DFT results

tetragonal Au3 Ni1 (No. 139), substitutional palladium on the gold site (site 3 of 3), doped with 16.7% palladium / r2SCAN meta-GGA / electronic density of states near the Fermi level (within about 0.4 eV): 1.230 states/eV per atom
trigonal Al2 Co8 Nb1 Ta1 (No. 156), neutral vacant cobalt site (site 2 of 4), simulation box of 36 atoms / DFT (PBEsol) / electronic density of states near the Fermi level (within about 0.4 eV): 1.205 states/eV per atom / spin polarization ratio near the Fermi energy: -19.45 % / net spin magnetization integrated over the cell: 11.47 μ_B / maximum spin magnetic moment on a single atom: 1.101 μ_B
tetragonal Al1 Ga6 Y1 (No. 123), neutral carbon at an interstitial site, simulation box of 64 atoms / DFT-LDA / electronic density of states near the Fermi level (within about 0.4 eV): 0.391 states/eV per atom
LaZnNiGe2 (I-4m2), Au substituting for Zn, 1 in 5 / r2SCAN+rVV10 / electronic density of states near the Fermi level (within about 0.4 eV): 0.366 states/eV per atom
triclinic Ba1 In4 Pt2 Sr1 (No. 2) / DFT (PBEsol) / electronic density of states near the Fermi level (within about 0.4 eV): 0.428 states/eV per atom / formation energy referenced to the Cmcm phases of BaPtIn2 and SrPtIn2: 4.032 meV per atom
Mo2Pd10Cu3Ag (Amm2) / r2SCAN+SOC / electronic density of states near the Fermi level (within about 0.4 eV): 0.713 states/eV per atom
Ge9Si2C (P3m1), neutral Ge vacancy (site 2 of 9), 48-atom cell / HSE06 hybrid DFT / electronic density of states near the Fermi level (within about 0.4 eV): 0.122 states/eV per atom
cubic Ga3 Y1 (No. 221), substitutional calcium on the yttrium site, sublattice concentration 1/8 / DFT (PBEsol) (remark: doubtful) / electronic density of states near the Fermi level (within about 0.4 eV): 0.375 states/eV per atom
rhombohedral Co1 Ir1 La6 Pt2 (No. 146), substitutional strontium on the lanthanum site (site 2 of 2), sublattice concentration 1/24 / HSE12s / electronic density of states near the Fermi level (within about 0.4 eV): 0.641 states/eV per atom
hexagonal molybdenum mononitride (No. 194), substitutional platinum on the molybdenum site (site 2 of 2), sublattice concentration 1/16 / HSE12 (remark: doubtful: the cell isn't fully relaxed) / electronic density of states near the Fermi level (within about 0.4 eV): 0.265 states/eV per atom
YCu3P2 (P-3m1), Zn substituting for Cu (7-fold site), 8.33% Zn / HSE06 hybrid DFT (remark: doubtful: the cells may differ in a second way, such as a distortion that only some of them made, so their differences needn't come from the stated change) / electronic density of states near the Fermi level (within about 0.4 eV): 0.163 states/eV per atom
tetragonal Mg1 Pd2 Pt1 (No. 123), substitutional zinc on the palladium site, sublattice concentration 1/16 / DFT (PBEsol) / electronic density of states near the Fermi level (within about 0.4 eV): 0.760 states/eV per atom
Cu2CdSnSe2Te2 (Fmm2), As substituting for Te, 1 in 8 / rev-vdW-DF2 / electronic density of states near the Fermi level (within about 0.4 eV): 0.280 states/eV per atom
C40 tantalum disilicide, substitutional sodium on the silicon site, doped with 16.7% sodium / LDA (VWN) / electronic density of states near the Fermi level (within about 0.4 eV): 0.477 states/eV per atom
tetragonal Ba1 La2 Mg3 (No. 123), neutral vacant lanthanum site, simulation box of 24 atoms / DFT-LDA / electronic density of states near the Fermi level (within about 0.4 eV): 1.129 states/eV per atom
orthorhombic Au1 La1 Si3 Y1 (No. 69) / WC / electronic density of states near the Fermi level (within about 0.4 eV): 0.351 states/eV per atom